First-principles data

compound  symmetry  method  remark  formation energy referenced to the Cm phases of Al2InB3Sb6 and Al2InB3As6 [meV/atom]
Al2InB3Sb5As  P1  WC  doubtful: it includes the strain energy of another functional's geometry  -38.26